Computed values

r²SCAN run on zinc-blende aluminum phosphide (F-43m), +3% biaxial strain in the (111) plane, other dimensions held finished: mean distance to the nearest neighbour = 2.396 Å, shortest distance from Al to its first shell of neighbours = 2.396 Å, longest distance from Al to its first shell of neighbours = 2.428 Å
GGA-PBEsol run on TiCu2Sn (I4/mmm), on the lattice of TiPd2Sn finished: mean distance to the nearest neighbour = 2.778 Å, mean distance from the Cu site to its 12 nearest neighbours = 2.854 Å